Computed values

Q: What does r²SCAN on HSE06 geometries give for a pair made of carbon incorporated on the oxygen sublattice and gallium incorporated on the silicon sublattice in alpha-quartz silicon dioxide (space group P3₂21) (charge -1, spin 1, about C1 symmetry, nucleus: O with 2 Si at 1.62 to 1.63 Å, 2.75 Å from the atom with the most spin) (remark: in a test radical the isotropic part was over 25% off the all-electron value)?
A: The ¹⁷O isotropic hyperfine coupling constant is -1.53 MHz and the ¹⁷O axial hyperfine parameter b with A∥ = a + 2b is -1.87 MHz.